* 4H-SiC (space group P63mc), interstitial Ti, 4H polytype, charge +4, atom: Ti with 6 C at 1.97 to 2.44 Å and 6 Si at 2.33 to 2.48 Å, part of the defect: r2SCAN Bader charge of Ti (ground state) 1.54 e
* clean C54 TiSi2(001) surface, surface Ti atom (bonded to 8 Si, and to Cl of the adsorbate; 0.1 Å above the adsorbate-free surface's top heavy atom; one of 3 alike) beside reacted GaCl3 (split into Ga (on Si) and 3 × Cl (on Ti)), coverage 0.64 × 10¹⁴ cm⁻²: r2SCAN on r2SCAN+rVV10 geometries (remark: the thin slab distorts; the surface is metastable, as it has a lower form; other products may be lower) Bader charge of Ti (ground state) 1.38 e, Bader charge of Ti (with the core hole, counting its charge) 0.97 e
* bare TiN(100) surface, surface Ti atom (bonded to 5 N, and to B of the adsorbate; 0.1 Å below the adsorbate-free surface's top heavy atom) beside the adsorbed product of the step BCl3 → BCl2* + Cl*, coverage 0.86 × 10¹⁴ cm⁻²: r2SCAN on r2SCAN+rVV10 geometries (remark: the product may have lower forms) Bader charge of Ti (ground state) 1.74 e, Bader charge of Ti (with the core hole, counting its charge) 1.38 e
* hydroxylated anatase TiO2(001) surface (4.7 terminal OH/nm²), surface Ti atom (bonded to 4 O, and to O of the adsorbate; 1.5 Å below the adsorbate-free surface's top heavy atom) beside reacted acetone (turned into C3H7O2 (with OH from the slab, on Ti)), coverage 0.78 × 10¹⁴ cm⁻²: r2SCAN on r2SCAN+rVV10 geometries (remark: the real surface's full reconstruction is left out; other products may be lower) Bader charge of Ti (ground state) 2.28 e, Bader charge of Ti (with the core hole, counting its charge) 2.07 e